MgZnSe2 (space group P1) by DFT (PBEsol) => calculated largest spacing between adjacent energy levels near the Fermi level 1.750 eV, calculated E_gap (HOMO-LUMO) 1.750 eV